Calculated properties

Q: What does r2SCAN+U give for β-cobalt sulfate?
A: The shortest S–O bond length is 1.46 angstrom and the shortest Co–O bond length is 2.00 angstrom.

Task: estimate the r2SCAN + spin-orbit coupling result for electrons in CuPN2 in I-42d.
Answer: (S²σ/τ)_max at T = 300 K 3.1 ×10¹⁰ W/(m K² s), (S²σ/τ)_max at T = 600 K 11 ×10¹⁰ W/(m K² s) and (S²σ/τ)_max at T = 900 K 23 ×10¹⁰ W/(m K² s)

Q: What does r2SCAN+rVV10 give for HgZnSe2 in Pmn21 (at 300 K)?
A: The median speed of heat-carrying phonons along the lowest-κ direction is 0.90 km/s and the median lifetime of phonons carrying heat along the worst-conducting direction is 4.9 ps.

Q: What does r²SCAN give for hexagonal AlCuY in P-62m?
A: The Drude plasma frequency in the a direction is 3.6 eV and the Drude plasma energy ħω_p in the c direction is 4.5 eV.

Task: estimate the r2SCAN+rVV10 result for monoclinic Y₂CeK₃Se₆ in C2/m (at 600 K).
Answer: median mean free path (MFP) of heat-conducting phonons 8.9 nm, median velocity of the phonons responsible for heat conduction 1.9 km/s and median τ_ph (heat carriers) 5.1 ps

Q: What does r2SCAN + spin-orbit coupling give for electron transport in rhombohedral holmium oxyfluoride?
A: The thermoelectric power (TEP) at 600 K with doping of 1e+18 per cubic centimetre is -723 uV/K, the thermoelectric power (TEP) at 600 K with doping of 1e+19 per cubic centimetre is -524 uV/K, the thermoelectric power (TEP) at 600 K with doping of 1e+20 per cubic centimetre is -326 uV/K and the thermoelectric power (TEP) at 600 K with doping of 1e+21 per cubic centimetre is -131 uV/K.

Task: estimate the r²SCAN result for orthorhombic CuTb₂KS₄ in Cmcm.
Answer: highest polar LO phonon frequency 334 cm-1

Task: estimate the r²SCAN result for cubic Al₃Na₄Si₃O₁₂Cl in P-43n (remark: signs depend on the cell's orientation).
Answer: ionic contribution to the electro-optic coefficient r41 0.14 pm/V